DFT results

With r²SCAN, we obtain for palladium nickel platinum silicide (PdNiPtSi2) in Pmc2_1, no. 26 a mean bond length at the Pt site for 13-fold coordination of 2.759 angstrom.